Calculated properties

Within PET-OMat-S (machine-learned potential), Se_S in CsRbSCl6 (space group F-43m, No. 216) (1 out of 4) is found to have an energy of substitution of -1.24 eV.

A sheet of TiSnSSe3 (space group Pm) (1 layer) was studied in r²SCAN+rVV10 (remark: doubtful), where its work function φ equals 5.96 eV.

Ga_Zn (site 2 of 4) in ordered Mg0.375Zn0.625O (space group Cm, No. 8) (1 out of 10) was studied in PBE+D3(BJ) (remark: doubtful: it includes the strain energy of another functional's geometry), where its energy of substitution equals -0.02 eV.

ordered Ga0.5Al0.5P0.5Sb0.5 (space group R3m, No. 160) was studied in DFT (PBE), where its DOS within ~0.2 eV of EF equals 0.055 states/eV per atom.

Al_Ti (site 4 of 4) in titania (space group C2, No. 5) (x_Al = 25%) was studied in HSE06 hybrid DFT, where its computed largest energy gap near the Fermi level equals 3.162 eV, its computed HOMO-LUMO gap equals 1.804 eV, its total spin magnetic moment of the cell equals 1 Bohr magnetons and its highest spin magnetic moment among all atomic sites equals 0.437 Bohr magnetons. Measurements on undoped TiO2 (anatase, I41/amd) find a band gap of 3.2 eV (bulk value).

Within DFT (PBE), Ru2Pt(010) (space group Immm, No. 71) (t_film = 5.7 Å) is found to have a computed energy band gap of 0.00 eV.

ordered Ga0.6Al0.4As0.6Sb0.4(100) (space group I-4m2, No. 119) (t_film = 4.2 Å) was studied in SCAN (remark: doubtful: it includes the strain energy of another functional's geometry), where its surface energy γ equals 0.55 J m⁻².

ordered WSe0.5Te1.5 (space group C2/m, No. 12) was studied in rev-vdW-DF2, where its avg. interlayer spacing equals 6.967 Å.

Within r2SCAN meta-GGA, V_Ta[0] in Na2ZnTaO4 (space group P-6m2, No. 187) (simulation box of 32 atoms) is found to have an average nearest-neighbor outward relaxation at the defect site of 0.674 Å and a maximum atomic displacement in the host lattice of 1.399 Å.

HfSiC2(11-20) (space group P3m1, No. 156) (t_film = 6.7 Å) was studied in r2SCAN meta-GGA, where its computed minimum vertical band gap equals 1.423 eV.

Al substituting for Si (site 1 of 2) in GeSi3O8 (space group Cmmm) (1 in 6) was studied in PBE+D3, where its computed largest energy gap near the Fermi level equals 3.399 eV and its computed HOMO-LUMO gap equals 0.000 eV.

Within DFT (PBEsol), AuCd(11-20) (space group P-6m2, No. 187) (t_film = 10.6 Å) is found to have a surface energy γ of 0.84 J m⁻².

hexagonal close-packed palladium(10-10) (t_film = 7.1 Å) was studied in DFT (PBE) (remark: doubtful: the cells may differ in a second way, such as a distortion that only some of them made, so their differences needn't come from the stated change), where its DOS within ~0.2 eV of EF equals 2.001 states/eV per atom.

Within DFT-LDA, a neutral C vacancy (site 2 of 2) in Ti6AlSiC4 (space group P-6m2) (48-atom cell) is found to have a DOS within ~0.4 eV of EF of 0.371 states/eV per atom.

Ta2VC3 (space group Immm, No. 71) was studied in PET-MAD-S 1.6 (machine-learned potential), where its cell volume per atom equals 10.4 Å^3/atom.

HfTaNbC3 (space group Imm2) was studied in DFT (PBEsol), where its ΔHf equals -0.81 eV atom⁻¹.

A two-dimensional structure of ordered GeTe0.625Se0.375 was studied in revPBE, where its hole effective mass (harmonic mean over directions) equals 0.196 mₑ.

Within rSCAN, Ge substituting for P in BaCuP (space group P63/mmc) (1 in 8) is found to have a DOS within ~0.4 eV of EF of 0.220 states/eV per atom.

Within DFT-LDA, H_i[0] in ordered W0.5Mo0.5Se2 (space group P-6m2, No. 187) (simulation box of 24 atoms) (remark: doubtful) is found to have a total spin magnetic moment of the cell of 0.023 Bohr magnetons and a highest spin magnetic moment among all atomic sites of 0.004 Bohr magnetons.

Within HSE06 hybrid DFT, Hf_Zr[0] in ordered Hf0.5Zr0.5Se2 (space group P-3m1, No. 164) (simulation box of 24 atoms) is found to have a computed largest energy gap near the Fermi level of 0.750 eV and a computed HOMO-LUMO gap of 0.750 eV.

Within DFT-LDA, V_Sb[0] (next to 1 Ga and 3 In) in ordered In0.5Ga0.25Al0.25Sb (space group R3m, No. 160) (relative to the pure elements, supercell of 32 atoms) (remark: doubtful: it includes the strain energy of another functional's geometry) is found to have a defect formation enthalpy ΔHf of 2.60 eV.

Sc4YN5(100) (space group C2/m, No. 12) (t_film = 9.4 Å) was studied in r2SCAN meta-GGA, where its valence band maximum below the vacuum level equals 3.85 eV.

The (10-10) surface of Pd5Ni (space group P-3m1) (9.6 Å film) was studied in PET-OMat-S (machine-learned potential), where its surface energy γ equals 1.50 J m⁻².

Within DFT (PBEsol), Al7InGa2As4Sb6 (space group Pm) is found to have a cell volume per atom of 27.1 Å^3/atom.

Within DFT-LDA, V_Cu[0] (site 4 of 4) in InCu7O4 (space group C2/m, No. 12) (relative to the pure elements, supercell of 24 atoms) (remark: doubtful: it includes the strain energy of another functional's geometry) is found to have a defect formation enthalpy ΔHf of 0.65 eV.

P_Se (site 1 of 3) in ordered In0.25Ga0.75Se0.75S0.25 (space group P3m1, No. 156) (1 out of 12) was studied in PBE+D3(BJ), where its a-axis length equals 3.806 Å, its length of lattice vector c equals 15.79 Å, its avg. dopant–NN distance (3 neighbors) equals 2.331 Å and its ΔV/V (per-atom volumes) equals -1.421 %.

Al6PSb5 (space group Pm) was studied in DFT (PBEsol), where its hole effective mass (harmonic mean over directions) equals 0.192 mₑ.

Within DFT (PBE), CoAgSn2 (space group Pmn21) is found to have an a-axis length of 3.337 Å, a b-axis lattice constant of 6.880 Å, a length of lattice vector c of 6.993 Å, a density ρ of 8.363 g/cm^3, an average nearest-neighbor distance of 2.652 Å and a shortest interatomic distance of 2.576 Å.

PtNiAl3(11-20) (space group P3m1, No. 156) (t_film = 8.2 Å) was studied in r2SCAN meta-GGA, where its work function φ equals 4.80 eV.

Within DFT (PBE), CrMoN2 (space group P63/mmc, No. 194) (remark: doubtful) is found to have a bulk elastic modulus of 348 GPa.

FeB-type titanium monosilicide(001) (t_film = 12.3 Å) was studied in MS2, where its work function φ equals 4.15 eV.

Within r2SCAN meta-GGA, vanadium incorporated on the hafnium sublattice in ordered Hf0.25Ti0.75 (space group P4/mmm, No. 123) (1 out of 8) is found to have a DOS within ~0.4 eV of EF of 1.481 states/eV per atom.